Relaxed structures from a DFT study of Sb on W's site at the ⟨100⟩ edge dislocation in W (Im-3m)

They can include metastable forms and reference structures, such as a clean host or a free molecule. Learned potentials proposed many of the starting structures, and made any amorphous part.

The defect in the dipole's cell (SbW587), relaxed in PBEsol with the first 376 atoms held:
588
Lattice="33.445 0 0 0.0809 31.2054 2.2307 0 0 8.9226" pbc="T T T"
W 2.45 0.112 2.232
W 5.795 0.27 2.232
W 12.425 0.322 2.232
W 9.115 0.389 2.233
W 30.802 2.045 2.232
W 0.664 2.185 2.232
W 3.999 2.333 2.232
W 14.274 2.309 2.232
W 7.396 2.539 2.232
W 10.779 2.627 2.232
W 25.859 4.076 2.231
W 19.402 4.161 2.232
W 29.096 4.163 2.231
W 16.137 4.323 2.232
W 32.348 4.284 2.231
W 2.171 4.414 2.232
W 12.809 4.541 2.233
W 5.481 4.56 2.232
W 8.957 4.834 2.232
W 21.084 6.326 2.231
W 24.266 6.288 2.231
W 27.449 6.329 2.231
W 17.896 6.437 2.232
W 30.641 6.422 2.231
W 0.392 6.541 2.232
W 14.69 6.59 2.232
W 3.595 6.667 2.232
W 11.393 6.681 2.233
W 6.807 6.814 2.232
W 22.718 8.534 2.231
W 25.854 8.534 2.232
W 19.59 8.608 2.232
W 28.993 8.598 2.231
W 16.487 8.743 2.232
W 32.126 8.707 2.232
W 1.792 8.837 2.232
W 13.454 8.913 2.232
W 4.85 8.987 2.232
W 7.802 9.185 2.233
W 10.563 9.183 2.232
W 21.205 10.814 2.231
W 24.3 10.77 2.231
W 27.401 10.803 2.231
W 18.135 10.932 2.232
W 30.495 10.9 2.231
W 0.12 11.032 2.232
W 15.109 11.109 2.232
W 3.159 11.185 2.232
W 12.132 11.34 2.232
W 6.156 11.366 2.233
W 9.147 11.52 2.232
W 22.769 13.034 2.231
W 25.846 13.027 2.231
W 19.71 13.134 2.232
W 28.918 13.105 2.231
W 31.969 13.237 2.232
W 16.683 13.304 2.232
W 1.557 13.392 2.232
W 13.679 13.516 2.232
W 4.576 13.559 2.232
W 7.603 13.698 2.233
W 10.657 13.694 2.232
W 30.408 15.446 2.232
W 33.437 15.603 2.232
W 15.21 15.702 2.232
W 3.022 15.76 2.233
W 6.063 15.893 2.233
W 9.124 15.944 2.233
W 12.184 15.875 2.233
W 31.872 17.814 2.232
W 1.46 17.969 2.232
W 4.512 18.101 2.233
W 7.584 18.179 2.233
W 10.661 18.172 2.233
W 33.31 20.174 2.232
W 2.935 20.306 2.233
W 6.028 20.403 2.233
W 9.13 20.437 2.233
W 12.224 20.392 2.233
W 1.303 22.499 2.233
W 4.436 22.608 2.233
W 7.576 22.673 2.232
W 10.712 22.672 2.233
W 2.789 24.784 2.233
W 5.981 24.877 2.233
W 9.164 24.918 2.233
W 1.082 26.922 2.233
W 4.334 27.044 2.233
W 7.571 27.131 2.233
W 10.794 27.138 2.233
W 32.765 29.021 2.232
W 2.628 29.161 2.232
W 5.926 29.295 2.233
W 12.462 29.318 2.232
W 9.198 29.371 2.233
W 0.782 0.036 4.463
W 4.119 0.189 4.463
W 7.46 0.346 4.463
W 10.766 0.388 4.463
W 29.15 1.976 4.462
W 32.454 2.115 4.462
W 2.324 2.257 4.463
W 5.684 2.424 4.463
W 12.457 2.529 4.462
W 9.075 2.605 4.463
W 27.475 4.113 4.462
W 17.77 4.238 4.462
W 30.719 4.221 4.462
W 0.532 4.348 4.462
W 14.488 4.428 4.463
W 3.808 4.481 4.462
W 7.179 4.674 4.463
W 10.594 4.912 4.462
W 22.674 6.297 4.462
W 25.855 6.3 4.462
W 19.489 6.374 4.462
W 29.042 6.37 4.462
W 16.29 6.512 4.463
W 32.237 6.48 4.462
W 1.988 6.603 4.462
W 5.187 6.731 4.463
W 13.061 6.655 4.463
W 8.479 6.904 4.462
W 24.284 8.525 4.462
W 21.151 8.563 4.462
W 27.423 8.559 4.462
W 30.56 8.65 4.462
W 18.032 8.67 4.462
W 0.24 8.77 4.463
W 14.951 8.826 4.463
W 3.329 8.908 4.463
W 11.968 9.009 4.462
W 6.335 9.067 4.464
W 9.197 9.36 4.463
W 22.75 10.782 4.462
W 25.85 10.777 4.462
W 28.95 10.845 4.462
W 19.666 10.865 4.462
W 16.614 11.014 4.463
W 32.033 10.962 4.462
W 1.644 11.107 4.463
W 13.614 11.212 4.463
W 4.661 11.273 4.463
W 7.637 11.475 4.463
W 10.658 11.481 4.463
W 24.307 13.019 4.462
W 21.236 13.073 4.462
W 27.384 13.057 4.462
W 18.192 13.211 4.462
W 30.446 13.166 4.462
W 0.043 13.313 4.463
W 15.179 13.408 4.463
W 3.068 13.475 4.463
W 6.085 13.639 4.463
W 12.176 13.619 4.463
W 9.13 13.722 4.463
W 28.889 15.375 4.462
W 31.923 15.524 4.463
W 1.507 15.683 4.463
W 4.54 15.831 4.463
W 13.7 15.797 4.463
W 7.59 15.933 4.464
W 10.656 15.926 4.463
W 33.387 17.894 4.463
W 2.984 18.04 4.463
W 12.194 18.133 4.463
W 6.046 18.15 4.464
W 9.123 18.187 4.464
W 1.396 20.244 4.463
W 4.48 20.361 4.463
W 7.579 20.429 4.463
W 10.68 20.424 4.464
W 33.19 22.437 4.463
W 2.869 22.557 4.463
W 6.007 22.647 4.463
W 9.146 22.681 4.463
W 1.193 24.726 4.463
W 4.387 24.836 4.464
W 7.574 24.906 4.463
W 10.756 24.91 4.463
W 2.711 26.986 4.463
W 5.955 27.093 4.463
W 9.185 27.148 4.463
W 0.975 29.091 4.463
W 4.28 29.231 4.463
W 7.566 29.345 4.463
W 10.829 29.363 4.463
W 32.647 31.17 4.463
W 2.45 0.112 6.693
W 5.795 0.27 6.694
W 12.425 0.322 6.694
W 9.115 0.389 6.694
W 30.802 2.045 6.693
W 0.664 2.185 6.693
W 3.999 2.333 6.693
W 14.274 2.309 6.694
W 7.396 2.539 6.694
W 10.779 2.627 6.694
W 25.859 4.076 6.693
W 19.402 4.161 6.693
W 29.096 4.163 6.693
W 16.137 4.323 6.693
W 32.348 4.284 6.693
W 2.171 4.414 6.693
W 12.809 4.541 6.694
W 5.481 4.56 6.694
W 8.957 4.834 6.694
W 21.084 6.326 6.693
W 24.266 6.288 6.693
W 27.449 6.329 6.693
W 17.896 6.437 6.693
W 30.641 6.422 6.693
W 0.392 6.541 6.693
W 14.69 6.59 6.693
W 3.595 6.667 6.693
W 11.393 6.681 6.694
W 6.807 6.814 6.693
W 22.718 8.534 6.693
W 25.854 8.534 6.693
W 19.59 8.608 6.693
W 28.993 8.598 6.693
W 16.487 8.743 6.693
W 32.126 8.707 6.693
W 1.792 8.837 6.693
W 13.454 8.913 6.693
W 4.85 8.987 6.694
W 7.802 9.185 6.694
W 10.563 9.183 6.694
W 21.205 10.814 6.693
W 24.3 10.77 6.692
W 27.401 10.803 6.693
W 18.135 10.932 6.693
W 30.495 10.9 6.693
W 0.12 11.032 6.693
W 15.109 11.109 6.693
W 3.159 11.185 6.693
W 12.132 11.34 6.693
W 6.156 11.366 6.694
W 9.147 11.52 6.694
W 22.769 13.034 6.693
W 25.846 13.027 6.693
W 19.71 13.134 6.693
W 28.918 13.105 6.693
W 31.969 13.237 6.693
W 16.683 13.304 6.693
W 1.557 13.392 6.693
W 13.679 13.516 6.694
W 4.576 13.559 6.694
W 7.603 13.698 6.694
W 10.657 13.694 6.694
W 30.408 15.446 6.693
W 33.437 15.603 6.694
W 15.21 15.702 6.693
W 3.022 15.76 6.694
W 6.063 15.893 6.694
W 9.124 15.944 6.694
W 12.184 15.875 6.694
W 31.872 17.814 6.693
W 1.46 17.969 6.694
W 4.512 18.101 6.694
W 7.584 18.179 6.694
W 10.661 18.172 6.694
W 33.31 20.174 6.694
W 2.935 20.306 6.694
W 6.028 20.403 6.694
W 9.13 20.437 6.694
W 12.224 20.392 6.694
W 1.303 22.499 6.694
W 4.436 22.608 6.694
W 7.576 22.673 6.694
W 10.712 22.672 6.694
W 2.789 24.784 6.694
W 5.981 24.877 6.694
W 9.164 24.918 6.694
W 1.082 26.922 6.694
W 4.334 27.044 6.694
W 7.571 27.131 6.694
W 10.794 27.138 6.694
W 32.765 29.021 6.693
W 2.628 29.161 6.694
W 5.926 29.295 6.694
W 12.462 29.318 6.694
W 9.198 29.371 6.694
W 0.782 0.036 8.924
W 4.119 0.189 8.924
W 7.46 0.346 8.925
W 10.766 0.388 8.925
W 29.15 1.976 8.924
W 32.454 2.115 8.924
W 2.324 2.257 8.924
W 5.684 2.424 8.925
W 12.457 2.529 8.924
W 9.075 2.605 8.925
W 27.475 4.113 8.924
W 17.77 4.238 8.924
W 30.719 4.221 8.924
W 0.532 4.348 8.924
W 14.488 4.428 8.925
W 3.808 4.481 8.924
W 7.179 4.674 8.924
W 10.594 4.912 8.924
W 22.674 6.297 8.924
W 25.855 6.3 8.924
W 19.489 6.374 8.924
W 29.042 6.37 8.923
W 16.29 6.512 8.924
W 32.237 6.48 8.924
W 1.988 6.603 8.924
W 5.187 6.731 8.925
W 13.061 6.655 8.925
W 8.479 6.904 8.924
W 24.284 8.525 8.924
W 21.151 8.563 8.924
W 27.423 8.559 8.924
W 30.56 8.65 8.924
W 18.032 8.67 8.924
W 0.24 8.77 8.924
W 14.951 8.826 8.924
W 3.329 8.908 8.924
W 11.968 9.009 8.924
W 6.335 9.067 8.925
W 9.196 9.36 8.925
W 22.75 10.782 8.924
W 25.85 10.777 8.924
W 28.95 10.845 8.924
W 19.666 10.865 8.924
W 16.614 11.014 8.925
W 32.033 10.962 8.924
W 1.644 11.107 8.925
W 13.614 11.212 8.924
W 4.661 11.273 8.925
W 7.637 11.475 8.925
W 10.658 11.481 8.925
W 24.307 13.019 8.924
W 21.236 13.073 8.924
W 27.384 13.057 8.924
W 18.192 13.211 8.924
W 30.446 13.166 8.924
W 0.043 13.313 8.925
W 15.179 13.408 8.924
W 3.068 13.475 8.924
W 6.085 13.639 8.925
W 12.176 13.619 8.925
W 9.13 13.722 8.925
W 28.889 15.375 8.924
W 31.923 15.524 8.924
W 1.507 15.683 8.924
W 4.54 15.831 8.924
W 13.7 15.797 8.924
W 7.59 15.933 8.924
W 10.656 15.926 8.924
W 33.387 17.894 8.923
W 2.984 18.04 8.924
W 12.194 18.133 8.924
W 6.046 18.15 8.924
W 9.123 18.187 8.924
W 1.396 20.244 8.924
W 4.48 20.361 8.924
W 7.579 20.429 8.924
W 10.68 20.424 8.924
W 33.19 22.437 8.924
W 2.869 22.557 8.924
W 6.007 22.647 8.924
W 9.146 22.681 8.924
W 1.193 24.726 8.924
W 4.387 24.836 8.924
W 7.574 24.906 8.924
W 10.756 24.91 8.924
W 2.711 26.986 8.924
W 5.955 27.093 8.924
W 9.185 27.148 8.924
W 0.975 29.091 8.924
W 4.28 29.231 8.924
W 7.566 29.345 8.924
W 10.829 29.363 8.924
W 32.647 31.17 8.924
W 15.823 0.063 2.232
W 24.232 1.839 2.231
W 20.966 1.89 2.232
W 27.506 1.916 2.232
W 17.659 2.067 2.232
W 22.635 4.069 2.232
W 21.245 15.328 2.231
W 24.307 15.261 2.231
W 27.367 15.314 2.231
W 18.218 15.5 2.232
W 22.773 17.509 2.231
W 25.825 17.511 2.231
W 19.745 17.68 2.231
W 28.852 17.65 2.232
W 16.743 17.898 2.231
W 13.717 18.071 2.232
W 24.282 19.684 2.232
W 21.289 19.837 2.232
W 27.268 19.849 2.231
W 30.269 20.02 2.232
W 18.316 20.095 2.232
W 15.29 20.27 2.232
W 22.82 21.976 2.232
W 25.613 22.038 2.231
W 28.581 22.217 2.232
W 19.95 22.266 2.232
W 31.639 22.369 2.232
W 16.923 22.453 2.232
W 13.832 22.598 2.232
W 26.646 24.392 2.232
W 29.842 24.538 2.232
W 18.701 24.592 2.231
Sb 22.466 24.602 2.231
W 33.04 24.665 2.232
W 15.526 24.767 2.232
W 12.343 24.881 2.232
W 24.625 26.439 2.232
W 20.593 26.619 2.231
W 27.968 26.654 2.232
W 31.263 26.792 2.232
W 17.289 26.878 2.232
W 14.027 27.045 2.232
W 22.652 28.586 2.231
W 26.064 28.696 2.231
W 19.168 28.885 2.231
W 29.44 28.879 2.232
W 15.776 29.138 2.232
W 24.316 30.824 2.231
W 21.002 30.885 2.232
W 27.648 30.95 2.232
W 17.613 31.138 2.232
W 30.985 31.097 2.232
W 14.102 0.205 4.463
W 22.601 1.848 4.462
W 25.864 1.866 4.462
W 19.316 1.97 4.462
W 15.971 2.181 4.463
W 21.021 4.104 4.462
W 24.245 4.061 4.462
W 22.774 15.279 4.462
W 25.839 15.274 4.462
W 19.729 15.405 4.462
W 16.714 15.601 4.463
W 24.3 17.484 4.463
W 21.252 17.58 4.463
W 27.342 17.57 4.462
W 30.361 17.732 4.462
W 18.247 17.792 4.462
W 15.235 17.993 4.463
W 22.769 19.719 4.464
W 25.786 19.741 4.46
W 28.766 19.934 4.463
W 19.808 19.979 4.466
W 31.785 20.099 4.462
W 16.808 20.186 4.462
W 13.76 20.34 4.463
W 24.22 21.859 4.457
W 27.091 22.139 4.459
W 21.422 22.168 4.477
W 30.102 22.296 4.462
W 18.455 22.372 4.463
W 15.386 22.533 4.463
W 12.274 22.643 4.464
W 25.011 24.302 4.507
W 20.33 24.544 4.472
W 28.259 24.473 4.459
W 31.446 24.602 4.463
W 17.117 24.69 4.463
W 13.934 24.833 4.465
W 22.854 26.39 4.524
W 26.29 26.543 4.47
W 29.63 26.727 4.463
W 18.932 26.766 4.463
W 32.901 26.858 4.462
W 15.656 26.969 4.463
W 12.407 27.106 4.463
W 24.366 28.617 4.467
W 20.971 28.678 4.457
W 27.762 28.794 4.463
W 17.463 29.02 4.462
W 31.11 28.952 4.463
W 14.114 29.238 4.463
W 22.663 30.828 4.461
W 25.977 30.872 4.462
W 19.33 30.998 4.461
W 29.317 31.023 4.463
W 15.824 0.063 6.694
W 24.232 1.839 6.693
W 20.966 1.89 6.693
W 27.506 1.916 6.692
W 17.659 2.067 6.692
W 22.635 4.069 6.693
W 21.246 15.328 6.693
W 24.307 15.262 6.693
W 27.367 15.314 6.693
W 18.219 15.501 6.693
W 22.772 17.51 6.693
W 25.826 17.512 6.693
W 28.852 17.648 6.693
W 19.749 17.684 6.693
W 16.744 17.897 6.693
W 13.718 18.071 6.693
W 24.279 19.689 6.693
W 27.27 19.84 6.693
W 21.293 19.859 6.693
W 30.27 20.02 6.693
W 18.313 20.087 6.693
W 15.29 20.272 6.693
W 22.862 22.019 6.693
W 25.626 22.017 6.692
W 28.581 22.216 6.693
W 19.968 22.274 6.693
W 31.639 22.368 6.694
W 16.936 22.46 6.693
W 13.836 22.597 6.693
W 26.639 24.39 6.693
W 22.04 24.517 6.691
W 29.842 24.536 6.693
W 18.747 24.605 6.693
W 33.04 24.665 6.693
W 15.532 24.768 6.693
W 12.346 24.882 6.694
W 24.477 26.391 6.692
W 20.629 26.669 6.693
W 27.966 26.651 6.693
W 31.264 26.793 6.693
W 17.296 26.878 6.693
W 14.028 27.047 6.693
W 22.649 28.611 6.693
W 26.047 28.681 6.693
W 19.159 28.893 6.693
W 29.44 28.879 6.693
W 15.774 29.137 6.693
W 24.317 30.827 6.692
W 21 30.889 6.693
W 27.641 30.944 6.693
W 17.611 31.14 6.693
W 30.984 31.098 6.693
W 14.103 0.204 8.924
W 22.601 1.848 8.923
W 25.864 1.866 8.923
W 19.318 1.967 8.923
W 15.973 2.18 8.924
W 21.021 4.103 8.923
W 24.245 4.061 8.923
W 22.774 15.279 8.923
W 25.839 15.274 8.923
W 19.729 15.405 8.924
W 16.714 15.601 8.923
W 24.3 17.485 8.923
W 21.252 17.58 8.922
W 27.342 17.57 8.923
W 30.361 17.732 8.924
W 18.247 17.792 8.924
W 15.235 17.993 8.923
W 22.769 19.719 8.921
W 25.786 19.74 8.925
W 28.766 19.934 8.923
W 19.808 19.979 8.92
W 31.785 20.099 8.924
W 16.808 20.186 8.923
W 13.76 20.34 8.924
W 24.22 21.859 8.928
W 27.091 22.139 8.925
W 21.421 22.168 8.91
W 30.102 22.296 8.924
W 18.455 22.372 8.923
W 15.386 22.533 8.924
W 12.274 22.643 8.924
W 25.011 24.302 8.88
W 20.331 24.543 8.914
W 28.259 24.473 8.926
W 31.446 24.602 8.923
W 17.116 24.69 8.923
W 13.934 24.833 8.922
W 22.855 26.389 8.861
W 26.29 26.543 8.915
W 29.63 26.727 8.923
W 18.933 26.766 8.922
W 32.901 26.858 8.924
W 15.657 26.969 8.924
W 12.407 27.106 8.924
W 24.366 28.617 8.918
W 20.971 28.678 8.93
W 27.762 28.794 8.923
W 17.464 29.02 8.924
W 31.11 28.952 8.924
W 14.114 29.238 8.924
W 22.663 30.828 8.924
W 25.977 30.872 8.923
W 19.33 30.998 8.924
W 29.318 31.023 8.923
